rev-vdW-DF2 predicts that HCHO(ads) on Al3Ta(110) with Al termination (remark: this method missed its lab check) has a binding energy to the surface (negative if bound) of -1.63 eV and a formation energy referenced to gas-phase CH4, H2O and H2 of 0.71 eV.
rev-vdW-DF2//r2SCAN+rVV10 gives SiH4 adsorbate on non-crystalline HfO2 with an areal density of 6.7 OH groups per nm² (coverage 0.84 per nm², intact) (remark: not checked against measurements; one small patch, and a learned potential made the glass) a ΔE_ads (negative means binding) of -0.33 eV.
ωB97M-V//r2SCAN+rVV10 predicts that AlCl3 adsorbed on a free monolayer of MoSe2 (coverage 0.66 per nm², intact) (remark: not checked against measurements; counts from the monomer, though the vapour can be largely dimers) has a ΔE_ads (negative means binding) of -0.84 eV.
r2SCAN+rVV10 gives TiCl4 on a fluorinated bixbyite Y2O3(111) slab with 3.1 F in bridging sites per nm² (coverage 0.52 per nm², intact) (remark: not checked against measurements; partly dissociated, with a bond stretched by over 18%; a bond of the surface opens) a ΔE_ads (negative means binding) of -2.84 eV.
ωB97M-V//r2SCAN+rVV10 gives NEtMe2 adsorbed on α-cristobalite SiO2(101) with 4.9 single silanols per nm² (coverage 0.61 per nm², intact) (remark: the same calculation in r2SCAN+rVV10 missed its lab check) a ΔE_ads (negative means binding) of -0.89 eV.
ωB97M-V//r2SCAN+rVV10 predicts that aniline adsorbed on AlN(0001), with NH2 on three in four of the top Al atoms and NH3 on the rest (coverage 1.00 per nm², intact) (remark: not checked against measurements; the slab has an unscreened polarization field) has a ΔE_ads (negative means binding) of -0.71 eV.
RPBE-D3//r2SCAN+rVV10 predicts that atomic O adsorbed on hydroxylated hexagonal La2O3(0001), with 10.0 OH per nm² (coverage 0.83 per nm²) (remark: not checked against measurements; one of several forms of this termination; the surface is metastable, as it has a lower form; a bond of the surface opens) has a ΔE_ads (negative means binding) of -1.45 eV and an adsorption energy relative to ½ O2 of 1.44 eV.
vdW-DF2 predicts that H2Se on unpassivated, bare Co(0001) (coverage 1.19 per nm², intact) (remark: the same calculation in r2SCAN+rVV10 missed its lab check; at best metastable, as a reacted form is lower in r2SCAN+rVV10) has a ΔE_ads (negative means binding) of -0.44 eV.
RPBE//rev-vdW-DF2 gives CH3NC(CH3)NCH2 on the (111) surface of iridium (remark: the same calculation in rev-vdW-DF2 missed its lab check) a binding energy to the surface (negative if bound) of -1.62 eV and a formation energy referenced to gas-phase CH4, NH3 and H2 of 5.17 eV.
r2SCAN+rVV10//rev-vdW-DF2 predicts that Cl atom adsorbed on the Si/Ti-terminated (0001) surface of Ti5Si3 (remark: the same calculation in rev-vdW-DF2 missed its lab check; run without spin, with rev-vdW-DF2's change with spin added; the program warned about an electronic state) has a binding energy to the surface (negative if bound) of -5.22 eV and a formation energy (reference species: HCl(g), H2(g)) of -2.96 eV.
ωB97M-V//r2SCAN+rVV10 gives PhSH adsorbed on β-Si3N4(0001) with 6.0 NH2 and 6.0 NH per nm² (coverage 0.67 per nm², intact) (remark: not checked against measurements) a ΔE_ads (negative means binding) of -0.58 eV.
rev-vdW-DF2 gives RuCpEt(CO)2 adsorbed on TiN(111), with a full layer of O in the places of the next N, and H on one O in three (coverage 1.08 per nm², intact) (remark: not checked against measurements; an idealized termination) a ΔE_ads (negative means binding) of -0.81 eV.
HSE06-D3//r2SCAN+rVV10 gives HF adsorbed on CH3-terminated Si(111), with one CH3 on each top Si atom (coverage 0.87 per nm², intact) (remark: not checked against measurements) a ΔE_ads (negative means binding) of -0.13 eV.
r2SCAN+rVV10//rev-vdW-DF2 gives the SiH3OCH(CH2N(CH3)2)(CH3) adsorbate on the Cu(111) slab (remark: the same calculation in rev-vdW-DF2 missed its lab check; some starts fell apart, so it may be short-lived) a binding energy to the surface (negative if bound) of -0.77 eV and a ΔE_form against gas-phase CH4, NH3, H2O, SiH4 and H2 of 3.59 eV.
RPBE//rev-vdW-DF2 gives MoF5 on Mo(110) with 10.7 preadsorbed H atoms per nm² (1.12 nm² cell) (remark: the same calculation in rev-vdW-DF2 missed its lab check on clean surfaces; an adsorbed state may be short-lived) a binding energy to the surface (negative if bound) of -1.47 eV.
rev-vdW-DF2 gives NH3 on Rh(111) with 6.0 preadsorbed Cl atoms per nm² (1.01 nm² cell) (remark: this method missed its lab check on clean surfaces) a binding energy to the surface (negative if bound) of -1.36 eV and an adsorption energy difference from the bare surface (positive if weaker) of -0.22 eV.